DFT results

At the RPBE level, a neutral Ir vacancy (site 2 of 2) in RhIr3O8 (space group Cmmm) (24-atom cell, from the pure elements) (remark: doubtful: it includes the strain energy of another functional's geometry) shows a formation energy of 2.56 eV.

At the PBEsol level, the V_Si^0 defect in alpha-cristobalite SiO2 (in the oxygen-rich limit, using a cell of 24 atoms) shows a formation energy of 7.38 eV.